compound, functional, remark, formation energy from the elements [eV/atom]
dehydroxylated pyrophyllite (Al2Si4O11), DFT-LDA, doubtful: it includes the strain energy of another functional's geometry, -3.20